Calculated properties

GaInSb2 at −2% strain was studied in VASP (HSE06, coarse mesh), where its log10(direct Auger coefficient C_n) equals -27.13 cm⁶/s, its log₁₀ C_hhe (direct) equals -26.14 cm⁶/s and its min(E_X, E_L) − E_Γ equals 0.231 eV.
ZnPb3Ge5O14 (space group C2) was studied in DFT (PBEsol), where its volume equals 13.4 Å³/atom.
Within PBEsol barriers and modes in the five-frequency model, Zr-doped Al (dilute limit, +1.5 GPa, 550 °C) (remark: positive pressure is hydrostatic tension) is found to have a log10 of the solute diffusion coefficient in cm²/s of -12.71.
Within DFT (PBE), RbAlSi (rubidium aluminum silicide) (space group P4/nmm) is found to have a density of 2.72 g/cm^3, an energy relative to competing phases of -28 meV per atom, a cohesive energy per atom of 2.98 eV/atom and a density of states at the Fermi level of 0.16 per eV per atom.
a Σ7(21-30) titanium bicrystal with two Ni impurity atoms at the interface was studied in VASP (PBEsol), where its grain boundary formation energy equals -0.285 J m-2, its interfacial work of separation equals 3.86 J m-2 and its solute segregation energy equals -0.914 eV per solute.
the Pt-Pb-Bi compound PtPbBi (space group P2_13) was studied in r2SCAN+rVV10, where its density equals 13.27 g/cm^3, its energy relative to competing phases equals 57 meV per atom, its cohesive energy per atom equals 4.11 eV/atom and its density of states at the Fermi level equals 0.65 per eV per atom.
The (0001) surface of LuInS2 (space group R-3m) (another cut) was studied in r2SCAN+rVV10 (remark: may be polar), where its surface energy γ equals 0.72 J m-2.
wurtzite AlSb was studied in the study of doping limits (r2SCAN, against HSE06's band edges), where its E_pin(p-type) − E_VBM equals -0.73 eV and its n-type doping limit below the conduction band minimum equals -0.09 eV.
Within VASP (RPBE), Ir3Ru-covered ruthenium (0001) strained by −1.2% and held at 85 °C under 10000 Pa is found to have an E_exch with layer 2 (minimum) of 0.33 eV, an O + H reaction barrier of 1.22 eV and a log10(cleaning time/s) of 4.40.
Tl2Cu9Se6 (thallium copper selenide) (space group P422) was studied in r2SCAN meta-GGA, where its density equals 7.57 g/cm^3, its energy relative to competing phases equals 49 meV per atom, its cohesive energy per atom equals 3.39 eV/atom and its density of states at the Fermi level equals 0.35 per eV per atom.
Within r2SCAN meta-GGA, Nb12Os4O (niobium osmium oxide) (space group R32) (ISPIN = 1) is found to have a volume of 16.5 Å³/atom.
Within r2SCAN meta-GGA, Nb2TcRhAs2 (niobium technetium rhodium arsenide) (space group P2_1/m) is found to have a ΔH_f of -0.58 eV/atom.
Within r2SCAN+rVV10, WSiO5 (space group P4/n) is found to have a magnetization M of 0.00 μ_B/atom.
The (10-14) surface of MgSO4 (space group R-3c) was studied in r2SCAN meta-GGA, where its surface energy γ equals 0.39 J m-2.
Ge with 50% Si, doped with 10^18.7 cm⁻³ Ga, grown at 450 °C was studied in VASP (PBEsol with hybrid band edges), where its log₁₀(p/cm⁻³) equals 18.70, its acceptor ionization energy equals 0.0256 eV and its dopant chemical potential relative to saturation equals -0.142 eV.
The (101) surface plane of Nd-Ni-Al compound NdNiAl (space group Pnma) was studied in RPBE, where its DFT (RPBE) adsorption energy for H* equals -0.75 eV, its DFT (RPBE) adsorption energy for O* equals -1.95 eV and its difference in energy of adsorption (H minus O) at the GGA-RPBE level equals 1.20 eV.